Simulation summary

single Zn adatom at a close-packed step on vicinal Ir(100)
functional: r2SCAN+rVV10
adatom energy at the step bottom relative to the terrace: -0.183 eV